Simulation summary

YCu3Ga2 [P63/mmc]
functional: DFT-r2SCAN
DOS near EF (about ±0.4 eV): 0.403 states/eV per atom

tetragonal ordered Li2S0.5Se0.5 [P4/mmm], substitutional P on the S site, 1 in every 4 substituted
functional: DFT (LDA)
net spin magnetisation per cell: 0.956 Bohr magnetons
largest single-site spin moment (m_max): 0.267 Bohr magnetons